Computed values

At the DFT-r2SCAN level, interstitial W in cubic La2O3 (Ia-3) shows a distance from the W atom to its nearest neighbour, O (charge 0) of 2.32 Å.

At the DFT-HSE06 level, W on Sr's site in Aurivillius-phase SrBi2Ta2O9 (Cmc21) shows a distance from the W atom to its nearest neighbour, O (charge +4) of 1.72 Å, a displacement of the W atom from the lattice site (charge +4) of 0.72 Å, a distance from the W atom to its nearest neighbour, O (charge +3) of 1.73 Å, a displacement of the W atom from the lattice site (charge +3) of 0.67 Å, a distance from the W atom to its nearest neighbour, O (charge +2) of 2.00 Å and a displacement of the W atom from the lattice site (charge +2) of 0.96 Å.